potassium rhodium selenide KRhSe₂ [R3̄m, rhombohedral]
functional: HSE06
calculated smallest direct gap: 1.954 eV

ordered MnFe₂Al₀.₅In₂.₅ [I4/mmm, tetragonal]
functional: r2SCAN
density of states within about 0.4 eV of the Fermi level: 0.580 states/eV per atom
spin polarisation near the Fermi level: -58.03 %
highest zone-centre vibration of the computed cell: 285.3 cm⁻¹
largest spin moment on one atom: 3.868 μB

Nb-Ru-Cu compound Nb₃Ru₄Cu [I4/mmm, tetragonal]
functional: LDA (VWN)
density of states within about 0.2 eV of the Fermi level: 0.369 states/eV per atom

KB3S5 [P1], -1.2% uniaxial strain along [010]
functional: LDA
calculated smallest direct gap: 2.476 eV

KHBr2 [I4/mcm]
functional: PET-MAD-S 1.6 (machine-learned potential)
lowest optical phonon at the zone centre (negative if imaginary): 38.93 cm⁻¹

BGa₂InSb₄ [Pm, monoclinic], biaxial ε∥ = +2%, (001) plane
functional: r2SCAN
longest distance from In to its first shell of neighbours: 2.806 Å
strain normal to the (001) plane: -0.972 %

AlGa₃N₃P [Pm, monoclinic], +1.6% [100] uniaxial strain
functional: r2SCAN
calculated band gap: 0.15 eV

barium palladium oxide BaPdO₃ [P6₃mc, hexagonal], -2.4% [112̄0] uniaxial strain
functional: PBEsol
calculated smallest direct gap: 1.707 eV

aluminum boride AlB₂ [P6/mmm, hexagonal], uniaxial strain ∥ [0001]: +1%, transverse dimensions constant
functional: r2SCAN
mean distance to the nearest neighbour: 1.948 Å
shortest distance from B to its first shell of neighbours: 1.729 Å
longest distance from B to its first shell of neighbours: 1.729 Å

B2PSb [R3m]
functional: BEEF-vdW
calculated band gap: 0.41 eV

Al₄As₃N [Pmm2, orthorhombic]
functional: LDA
density of states within about 0.2 eV of the Fermi level: 0.040 states/eV per atom

NaCl2 [I4/mmm]
functional: mBEEF
volume: 27.6 Å³/atom